Formula; Symmetry; System; Functional; Remark; Result
potassium indium oxide KInO2; P63/mmc; -1% biaxial strain in the (11-20) plane; r2SCAN; -; "lattice parameter a 3.286 Å; c-axis lattice parameter 12.11 Å; ρ_calc 5.409 g/cc; average nearest-neighbor distance 2.322 Å; minimum first-shell coordination distance d_min of K 2.681 Å; maximum first-shell K–neighbour separation r_max 2.689 Å"
strontium tin selenide SrSnSe2; R-3m; -; PET-OMat-S (machine-learned potential); -; "Voigt–Reuss–Hill shear modulus 25.50 GPa; E_VRH 64.06 GPa; second-order elastic constant C11 74.00 GPa; second-order elastic constant C12 22.91 GPa; second-order elastic constant C13 32.88 GPa; second-order elastic constant C33 69.16 GPa"
Ga2Al2N3Sb; P3m1; at 5 GPa; PET-OMat-S (machine-learned potential); without LO-TO splitting; highest optical phonon frequency at Γ 692 1/cm
Ga3GeCN3; Pm; at 4.5 GPa; r²SCAN+D3(BJ)-ATM; -; "min. optical phonon freq. at Γ (imag. as negative) 142.2 1/cm; average ε∞ 5.797; polarization-averaged long-wavelength refractive index 2.408"
Ag2RhO2F; P-3m1; -; PBEsol; doubtful: the cell is unstable against strain in DFT; "second-order elastic constant C11 132.0 GPa; second-order elastic constant C12 114.5 GPa; second-order elastic constant C13 86.56 GPa; second-order elastic constant C33 134.5 GPa; second-order elastic constant C44 -61.68 GPa"
IBr; P21/c; at 4 GPa; r²SCAN+D3(BJ); without LO-TO splitting; highest optical phonon frequency at Γ 233 1/cm
YRu2GeP; I4mm; -; r2SCAN; -; ρλ product along [001] 9.613 10⁻¹⁶ Ω m²
YSc2Al3N6; P3m1; -; PBEsol; doubtful: the gap is so narrow that the bands may be crossed or inverted; calculated lowest direct bandgap 1.059 eV
ordered Sn0.125Ge0.125Si0.75; Amm2; -; PBEsol on HSE06 bands+SOC; -; "directionally averaged electron mobility at room temperature 2067 cm²/(V s); directionally averaged hole mobility at room temperature 2024 cm²/(V s)"
titanium vanadium silicide Ti2VSi2; P4/mbm; -0.5% uniaxial strain along [110]; optB86b-vdW; -; calculated energy band gap 0.00 eV
tungsten carbide W4C3; Cmmm; -; PBEsol; -; average volume per atom 11.1 A^3/atom
strontium titanium fluoride SrTiF5; C2/c; at 6 GPa; PBEsol+SOC; -; magnetization M 0.14 μB per atom